compound  case  theory  remark  step in electrostatic potential at an applied E-field of 2 V nm⁻¹ [mV]
4L MoSe₂ (AbA/BcB/CaC/AbA)  bottom-up stacking notation, uppercase anions, clamped-ion calculation in an external out-of-plane field D/ε0 (up is positive), top-minus-bottom vacuum potential difference with the external ramp removed  r2SCAN+rVV10  not checked against measurements  4321.5
an antiparallel bilayer of PtSe2 in AbC AcB stacking  sites lettered from the bottom, anions in capitals, in an applied vertical field D/ε0, positive upward, atoms held fixed, steps are vacuum above minus below, without the applied field's own drop  DFT (LDA)  not checked against measurements  2087.3
stack of 3 WSe₂ monolayers arranged AbA, BcB, CaC from bottom to top  bottom-up stacking notation, uppercase anions, clamped-ion calculation in an external out-of-plane field D/ε0 (up is positive), top-minus-bottom vacuum potential difference with the external ramp removed  rev-vdW-DF2  not checked against measurements  3295.9
3-layer stack of H-MoTe2 in AbA BcB AbA stacking  bottom-up stacking notation, uppercase anions, clamped-ion calculation in an external out-of-plane field D/ε0 (up is positive), top-minus-bottom vacuum potential difference with the external ramp removed  r2SCAN+rVV10  not checked against measurements  3777.8